Q: What does DFT-r2SCAN give for triclinic Cs₂MoAs₂O₉ in P1̄, #2?
A: The V/N is 18.2 Å³ per atom.

Q: What does DFT-r2SCAN give for CaGd4O7 in P-1?
A: The spin splitting between the valence band edges is 0.06 eV and the onset of opposite-spin states above the bottom of the conduction band is 0.04 eV.

Q: What does DFT-r2SCAN give for tetragonal Ca₄PdIn₃ in P4/mmm, #123?
A: The interband ε_2 averaged over 800–2500 nm is 17.

Task: estimate the r2SCAN+rVV10 result for orthorhombic CsSmGeS₄ in P2₁2₁2₁, #19.
Answer: principal component of the electric field gradient at the cesium site 6.55 ×10²¹ V/m², (V_xx − V_yy)/V_zz at the Cs site 0.29, magnitude of C_Q(Cs) 0.543 MHz, highest NQR transition frequency for Cs 0.115 MHz, principal component of the electric field gradient at the germanium site -2.94 ×10²¹ V/m² and (V_xx − V_yy)/V_zz at the Ge site 0.70

Task: estimate the DFT-r2SCAN result for tetragonal Fr₃Hg₂F₇ in I4/mmm, #139.
Answer: first-neighbor distance r(Hg–F) 2.25 Å and first-neighbor distance r(Fr–F) 3.06 Å

Task: estimate the DFT-r2SCAN result for HgGeTeO6 in P312.
Answer: Te 5s electron count per atom (filled states) 0.7, Te 5s-band center vs. VBM (occupied states) -9.85 eV, Te 5p electron count per atom (filled states) 1.3, Te 5p-band center vs. VBM (occupied states) -5.47 eV, O 2p electron count per atom (filled states) 5.0 and O 2p-band center vs. VBM (occupied states) -2.80 eV

Q: What does r2SCAN+U give for monoclinic NaUO₂F₂ in P2₁/c, #14?
A: The average Bader volume of Na is 8.5 Å³, the average Bader volume of U is 15.6 Å³, the average Bader volume of O is 16.3 Å³ and the average Bader volume of F is 16.9 Å³.

Q: What does DFT-r2SCAN give for V2Ru in I4/mmm?
A: The mean Bader charge on vanadium atoms is 0.63 e and the mean Bader charge on ruthenium atoms is -1.25 e.

Task: estimate the DFT-r2SCAN result for orthorhombic CaPd₅Ga₇ in Imm2, #44.
Answer: Drude plasma frequency 3.67 eV, v_F,rms 4.70 ×10⁵ m/s, ρ_0 × λ 19.1 ×10⁻¹⁶ Ω m², lowest plasma frequency ω_p 3.02 eV, maximum plasma frequency 4.57 eV and resistivity–mean free path product along the best axis 13.9 ×10⁻¹⁶ Ω m²

Task: estimate the DFT-r2SCAN result for cubic Pt₅Cu₅B₂ in F4̄3m, #216.
Answer: ΔH_f -0.21 eV/atom

Task: estimate the DFT-r2SCAN result for Mg2RhAu in Fm-3m.
Answer: Rh 4d PDOS at E_F (states/eV/Rh atom) 0.93 and Au 5d PDOS at E_F (states/eV/Au atom) 0.14

Q: What does DFT-r2SCAN give for orthorhombic Ag₂S in Cmcm, #63?
A: The mean Bader charge on silver atoms is 0.36 e and the mean Bader charge on sulfur atoms is -0.72 e.